ωB97M-V/SMD//B3LYP-D4 predicts that the aqueous cleavage of the Si-N bond of Si(OH)2F-NHSiH3 (a cluster model of silicon nitride) by H3PO4 with H3O⁺ (3 further explicit waters, etchant at 1 mol/L, its parts already together, associative path) (remark: this method missed its lab check) has a Gibbs free energy of association of the separated reactants into the reactant complex at 25 °C of 28.1 kJ/mol, a Gibbs free energy of the first transition state (Si-O bond formation) relative to the separated reactants at 25 °C of 28.2 kJ/mol, a Gibbs free energy change for forming the intermediate adduct from the separated reactants at 25 °C of 10.7 kJ/mol, a free energy of the second transition state (Si–N bond breaking and 2 hydrogen transfers) with respect to the isolated reactants at 25 °C of 23.2 kJ/mol and a ΔGPC relative to isolated reactants (T = 25 °C) of -38.6 kJ/mol.

r2SCAN+rVV10 predicts that one N2 molecule in vitreous MgAl2O4 (at one cell's bottleneck, in a ring of 3 Al, 3 Mg and 6 O atoms, centred 1.55 Å from the nearest atom of the undisturbed glass, closest contact N to Mg 2.11 Å, at the transition state) (remark: a learned potential made the glass; bonds of the glass change; a lower path may be missing) has a guest harm. vib. freq. (highest, glass fixed) of 2300 cm-1, a harmonic wavenumber ν̃ of the 2nd highest guest mode in a rigid glass matrix of 410 cm-1, a 3rd highest guest harmonic frequency in the frozen-host approximation of 320 cm-1, a guest harm. vib. freq. (4th highest, glass fixed) of 230 cm-1 and a guest harm. vib. freq. (5th highest, glass fixed) of 180 cm-1.

r2SCAN on HSE06 geometries predicts that the Rh interstitial in GaN (charge +2, spin 1/2, about Cs symmetry, nucleus: N with 4 Ga at 1.94 to 2.06 Å and 1 Rh at 2.28 Å, 2.28 Å from the atom with the most spin) has a ¹⁴N quadrupole coupling constant e²qQ/h of 0.74 MHz and a spin-up minus spin-down electron count in the atom's Voronoi cell of 0.108 electrons.

r2SCAN+SOC predicts that alpha-MoB (remark: not checked against measurements) has a ρλ along the a axis at constant λ of 9.30 ×10⁻¹⁶ Ω m², a (ρ₀λ)_c, constant mean free path of 14.1 ×10⁻¹⁶ Ω m² and a (ρ₀λ)_avg, average over transport directions, constant mean free path of 10.5 ×10⁻¹⁶ Ω m².

HSE06 + transition-state theory with a kT/h prefactor gives an O vacancy near the interface of HfO2/SiO2 on Si0.5Ge0.5(001) strained to Si (1.1 Å into the amorphous SiO2 from interface 1, the upper (001) face of Si0.5Ge0.5 against SiO2, total charge 0, reaction: Si-Si + H2O → Si-OH + H-Si) (remark: one path at one site in one model; may include a change elsewhere in the stack; not checked against measurements) a decadic logarithm of the forward rate constant in 1/s, corrected for zero-point energy, at 125 °C of 7.5, a decadic logarithm of the forward rate constant in 1/s, corrected for zero-point energy, at 400 °C of 9.9, a log10 of the ZPE-corrected reverse rate constant in s⁻¹ at 125 °C of -22.6 and a log10 of the ZPE-corrected reverse rate constant in s⁻¹ at 400 °C of -7.8.

r2SCAN+rVV10 on rescaled rev-vdW-DF2 geometries gives Mn in place of one Cu atom 5.4 Å below the Cu(100) surface (remark: the same calculation in rev-vdW-DF2 missed its lab check on pure metals) an energy of substituting a free manganese atom for copper, with the removed atom going to solid copper of -3.36 eV.

r2SCAN with semicore states gives an In atom (bonded to 6 O at 2.11 to 2.44 Å) in amorphous indium-zinc oxide (5:1 In:Zn) (defect-free, quenched sample 4) (remark: such values missed their lab check, which had only other elements; a learned potential made the glass) a C_Q (e²qQ/h) of ¹¹⁵In of 185 MHz.

LAK on r2SCAN geometries gives a Ga atom (bonded to 4 O; 3.10 Å from the defect) at an O vacancy with one H 2.9 Å away (charge -1; as H on metal; the missing O was bonded to 2 In, 1 Ga and 1 Zn; the metals nearest to the vacant site are Ga at 1.6 Å, In at 1.9 Å, Zn at 2.3 Å, In at 2.3 Å and Zn at 3.0 Å) in amorphous In-Ga-Zn-O (In:Ga:Zn = 2:1:1) (remark: such values missed their lab check; a learned potential made the glass; it may ionize in a larger cell; metals trap two of the electrons, and in HSE06 such forms are almost never as stable as charge +1) a nuclear quadrupole coupling constant C_Q of ⁷¹Ga of 13.3 MHz.

PBEsol gives Si3N4 (space group P31c) (α-Si3N4-type structure, in shear on (11-20) along [0001], other stresses relaxed) (remark: the indices depend on the axes' setting, which may be turned 180° about c from the usual one) a true stress in shear at 1.4% strain of 1.70 GPa, a true stress in shear at 3.5% strain of 4.27 GPa, a true stress in shear at 7% strain of 8.52 GPa, a true stress in shear at 10.5% strain of 12.7 GPa, a true stress in shear at 14% strain of 16.7 GPa and a true stress in shear at 17.5% strain of 20.4 GPa.

harmonic transition-state theory on RPBE//rev-vdW-DF2 predicts that the reaction Mo(CH2CHCH2)Cp(CO)2* → Mo(CH2CHCH2)Cp(CO)* + CO* on Mo(321) precovered with 6.6 CO per nm² (1.67 nm² cell) (remark: an adsorbate's ring lies on the surface, and has nearly left its metal; the saddle has no imaginary mode on a rigid slab; the saddle is mainly another motion than the bond's breaking; may be too fast, as any rise to the separated fragments isn't counted) has a log10 of the forward rate constant in s⁻¹ at 200 °C of 11.3, a log10 of the forward rate constant in s⁻¹ at 300 °C of 11.5 and a log10 of the forward rate constant in s⁻¹ at 400 °C of 11.7.

PBE0-D3(BJ)/SMD//B3LYP-D4 with no outer waters predicts that aqueous complex formation ([Ba(H2O)9]^2+ + NO3^- = [Ba(NO3)(H2O)8]^+ + H2O) (ligand, in any protonation state: nitrate) (remark: the same calculation in ωB97M-V/SMD missed its lab check; the method's mean absolute error on like measurements is 10.0 log units) has a base-10 logarithm of the binding constant K at 25 °C of 0.9.

ωB97X-D3(BJ) predicts that the reactant complex (RC) for YCl3 + (CH3)3CNH2 → Y((CH3)3CNH)Cl2 + HCl (protolysis, gas phase) (singlet) has a scissile Y–Cl bond distance of 2.46 Å, an Y-Cl Mayer bond order (bond broken by the reaction) of 0.97, a scissile H–N bond distance of 1.02 Å, a H-N Mayer bond order (bond broken by the reaction) of 0.94, a separation of the yttrium and nitrogen atoms between which the reaction forms a bond of 2.41 Å and a Mayer bond order of the Y–N bond formed in the reaction of 0.39.

RPBE//rev-vdW-DF2 gives C2H5 on Cl-precovered Rh(111) (6.0 Cl/nm²) (1.01 nm² cell) (remark: the same calculation in rev-vdW-DF2 missed its lab check on clean surfaces) a formation energy referenced to gas-phase CH4 and H2 of 2.08 eV and a change in adsorption energy relative to the clean surface (positive = weaker binding) of 0.34 eV.

r2SCAN+rVV10 predicts that a C atom (bonded to H, N and C; one of 2 alike) of intact adsorbed pyridine on fluorine-terminated anatase TiO2(101) (5.2 terminal F/nm², 5.2 bridging F/nm²) (coverage 0.86 per nm²) has an interatomic distance between bonded C and H atoms of 1.08 Å, an interatomic distance between bonded C and N atoms of 1.34 Å, a C-C bond distance of 1.38 Å and a vertical offset Δz from the highest non-H atom of the pre-adsorption surface of 0.8 Å.

HSE06 gives a defect pair of a substitutional Li impurity at the Ga site and a substitutional F impurity at the O site in beta-Ga2O3 (charge +2, spin 3/2, on the Ga site with 4 O at a mean 1.84 Å and the O site with 4 Ga at a mean 2.01 Å, about Cs symmetry, nucleus: Ga with 6 O at 1.93 to 2.06 Å, 4.4 Å from the atom with the most spin, mean of 2 alike) (remark: the ground state is unsure; the sign means little, as η is near 1) a nuclear quadrupole coupling constant (NQCC) of gallium-69 of 10.6 MHz and a quadrupolar asymmetry parameter ηQ of 0.98.

rev-vdW-DF2//r2SCAN+rVV10 gives the reaction GaCl3(g) + H* → GaCl2* + HCl(g) (exchange with a surface group; the two bonds swap partners) at a surface Sn atom next to Ge on H-terminated Ge(001)-(2×1) (2.56 nm² cell) (remark: not checked against measurements) an activation energy with respect to the adsorbed reactant of 0.90 eV, a relative energy of the transition state (zero = separated reactants) of 0.09 eV and a ΔE‡_rev (adsorbed products) of 0.54 eV.

HISS predicts that a substitutional vanadium impurity at the Y site in cubic Y2O3 (on the Y site with 6 O neighbours at a mean 2.28 Å, net spin 0 μB at charge +2 and 1 μB at charge +1) (remark: such values missed their lab check) has an E(q = +2, Req of q = +1) − E(q = +2, Req of q = +2) of 1.40 eV, a dimensionless Huang–Rhys coupling constant S for the defect relaxing in charge state +2 from its charge +1 geometry of 36, a 1D effective phonon energy ħΩ, charge +2, +2/+1 CCD of 35 meV, an E(q = +1, Req of q = +2) − E(q = +1, Req of q = +1) of 1.57 eV, a dimensionless Huang–Rhys coupling constant S for the defect relaxing in charge state +1 from its charge +2 geometry of 50 and a 1D effective phonon energy ħΩ, charge +1, +2/+1 CCD of 28 meV.

r2SCAN on r2SCAN+rVV10 geometries predicts that the reaction La-O + NH3 → La-NH2 + H-O of one molecule with one La-O bond in vitreous La2O3 (at one 2.34 Å bond picked as typical, with the attacked La bonded to 7 O, and the leaving O to 4 La at angles of 96°, 102° and 102° to the bond) (remark: barely checked against measurements; a learned potential made the glass; other bonds change too; probably about 0.2 eV too low, to judge by coupled cluster on molecules; the search is unsure in glasses with a metal; the attacked bond doesn't fully break; a higher saddle may lie on the way) has an ETS (vs. free gas + empty glass) of 1.54 eV.

r2SCAN+rVV10//rev-vdW-DF2 gives the reaction Si2Cl6* → SiCl2SiCl3* + Cl* on Si-terminated C54-TiSi2(111) precovered with 3.7 CH3CH(CH3)O per nm² (1.36 nm² cell) (remark: the same calculation in rev-vdW-DF2 missed its lab check on clean surfaces' barriers; the surface itself rearranges; the barrier may be too low, as DFT didn't follow the whole path) an Ea from the adsorbed reactant of 1.10 eV and a transition-state energy referenced to the vapour-phase reactant of 0.54 eV.

HSE06 ΔSCF on r2SCAN+rVV10 geometries gives a C atom (bonded to 2 H and C) of intact adsorbed C2H4 on fluorinated monoclinic HfO2(001), with 7.6 bridging F per nm² (coverage 0.95 per nm²) (remark: its lab check passed, but had no case like this; one of several forms of this termination; the surface is metastable, as it has a lower form) a C 1s binding energy (referenced to the vacuum level of the adsorbate-free surface, calibrated to one measured line) of 290.80 eV.

HISS + one-dimensional multiphonon theory with HSE06 coupling gives a substitutional Mo impurity at the Ga site in GaAs (net spin 1 μB at charge 0 and 0 μB at charge -1) (remark: the spin is unsure; other routes probably dominate; depends on where the coupling is taken; such values missed their lab check badly, and real capture can be far faster) an electron capture cross section by direct multiphonon emission at 300 K for the defect in charge state 0 of 1.6e-21 cm².

ωB97X-D3(BJ) predicts that the reactant complex of the gas-phase abstraction Ru(CH2CHCH2)2(cod) + CH3 → Ru(cyclo[CH2CH2CHCHCH2CHCHCH])(CH2CHCH2)2 + CH4 (doublet; cod: 1,5-cyclooctadiene) has a scissile C–H bond distance of 1.10 Å, a C-H Mayer bond order (bond broken by the reaction) of 0.94, a separation of the carbon and hydrogen atoms between which the reaction forms a bond of 3.77 Å and a Mayer bond order of the C–H bond formed in the reaction of 0.00.

r2SCAN predicts that an In atom (neighbours O at 2.00, 2.03, 2.06 and 2.09 Å; nearest metal Ga at 3.23 Å; 2.26 Å from the defect) at an O vacancy (charge +2; the missing O was bonded to 3 In and 1 Ga; nearest metals In at 2.3 Å, Ga at 2.4 Å, In at 2.6 Å, In at 2.8 Å and In at 3.8 Å) in amorphous indium-gallium oxide (1:1 In:Ga) (remark: such values missed their lab check, which had only other elements; a learned potential made the glass) has a C_Q (e²qQ/h) of ¹¹⁵In of -241 MHz and a ηQ of 0.88.

optB86b-vdW on r2SCAN geometries gives Os diffusing by the vacancy mechanism in NiAl (space group Pm-3m) (on Ni's site, paired with a vacancy of Ni) (remark: not checked against measurements) a solute–vacancy binding energy (positive = attractive) of 0.04 eV.